{"compound": "Sc2PtPd", "space_group": "P4/mmm", "system": "neutral Pd-on-Pt antisite, 32-atom cell", "method": "r2SCAN-L", "density of states within about 0.4 eV of the Fermi level [states/eV per atom]": 0.670}
{"compound": "K₄Ta₃BiO₁₂", "space_group": "Im3̄m", "system": "Mo substitutional on Ta (Mo_Ta), 1/6 substitution", "method": "PBEsol+U", "computed gap between filled and empty levels [eV]": 0.000}
{"compound": "AuAgIn", "space_group": "I4mm", "system": "neutral Ag vacancy, 27-atom cell", "method": "GGA-PBEsol", "density of states within about 0.4 eV of the Fermi level [states/eV per atom]": 0.326}
{"compound": "KNaTeBr₆(112̄0) slab", "space_group": "P312", "system": "thickness t = 14.7 Å", "method": "HISS", "remark": "doubtful: it includes the strain energy of another functional's geometry", "surface energy [J/m2]": 0.19}
{"compound": "La₂GeI₂", "space_group": "R3̄m", "system": "two-dimensional (2D) nanosheet, 2-layer slab", "method": "HSE06+D3", "computed band gap [eV]": 0.76}
{"compound": "TaMoCN", "space_group": "P3m1", "method": "DFT-LDA", "density of states within about 0.4 eV of the Fermi level [states/eV per atom]": 0.333}
{"compound": "CaPd2Ga3", "space_group": "P6/mmm", "system": "Ta substituting for Ca, 1 in 6", "method": "HISS", "density of states within about 0.4 eV of the Fermi level [states/eV per atom]": 0.292}
{"compound": "La₃ZnAlS₇", "space_group": "P6₃", "system": "Ca substitutional on La (Ca_La), 1/12 substitution", "method": "r2SCAN+D3(BJ)-ATM", "remark": "doubtful: it includes the strain energy of another functional's geometry", "substitution energy [eV]": 2.75}
{"compound": "Ti₂IrGe₂(100) slab", "space_group": "P4/mnc", "system": "thickness t = 9.6 Å", "method": "SOGGA", "density of states within about 0.2 eV of the Fermi level [states/eV per atom]": 0.616}
{"compound": "HfZr₂Zn₃(110) slab", "space_group": "P4/mmm", "system": "thickness t = 9.3 Å", "method": "r2SCAN+SOC", "work function [eV]": 4.16}
{"compound": "Pd2AgCu3", "space_group": "P4/mmm", "system": "(101) surface, 11.4 Å film", "method": "TM", "remark": "doubtful: it includes the strain energy of another functional's geometry", "surface energy [J/m2]": 2.04}
{"compound": "CrVO4-type InPO4", "space_group": "Cmcm", "system": "Si substituting for In, 1 in 6", "method": "HSE", "remark": "doubtful: it includes the strain energy of another functional's geometry", "substitution energy [eV]": 1.37}
{"compound": "Rb2KRhCl6", "space_group": "P-3m1", "method": "HSE", "computed widest gap near the Fermi level [eV]": 3.639, "computed gap between filled and empty levels [eV]": 3.639}
{"compound": "Hf₂AlC MAX phase(112̄0) slab", "space_group": "P6₃/mmc", "system": "thickness t = 6.5 Å", "method": "HSE12", "work function [eV]": 3.19}
{"compound": "Sr₂Zr₂Sb₂OF₂(100) slab", "space_group": "I4/mmm", "system": "thickness t = 4.3 Å", "method": "r²SCAN", "ionization potential [eV]": 3.13}
{"compound": "TaN(110) slab", "space_group": "I4₁md", "system": "thickness t = 9.2 Å", "method": "HSE", "surface energy [J/m2]": 3.30}